PET-OMAD-S (machine-learned potential) gives rock-salt CSi [Fm-3m, No. 225] a total-energy difference E − E_P63mc of 657.4 meV/atom.